Within r2SCAN+rVV10, C7H8N2OS (P21/c) is found to have a mean Bader basin volume (C) of 8.8 Å³, a mean Bader basin volume (H) of 6.2 Å³, a mean Bader basin volume (O) of 17.4 Å³, a mean Bader basin volume (N) of 15.1 Å³ and a mean Bader basin volume (S) of 25.9 Å³.